- 4H-SiC, oxygen–boron defect pair (O(C)–B(Si)), 4H polytype, charge 0, spin 1/2, on the hexagonal site of C and the quasi-cubic site of Si, about Cs symmetry, nucleus: C with 4 Si at 1.88 to 1.92 Å, 4.41 Å from the atom with the most spin: DD-PBE0 on HSE06 geometries A_iso(¹³C) 27.6 MHz, dipolar part of the ¹³C hyperfine interaction, (A∥ − A_iso)/2 1.17 MHz, net spin within the atom's Voronoi cell 0.015 electrons